Task: estimate the hybrid DFT (HSE06) result for ordered MgS0.25Se0.75 (space group Pm-3m) (under 6 GPa).
Answer: theoretical band gap 2.95 eV

Q: What does HSE12s+SOC give for MgSi (space group Cmcm)?
A: The theoretical band gap is 0.00 eV.

Task: estimate the DD-RSH-CAM result for BaNiF6 (space group R-3).
Answer: theoretical band gap 7.78 eV

Task: estimate the DFT-PBEsol result for Cd3HgSTe3 (space group R3m).
Answer: theoretical band gap 0.00 eV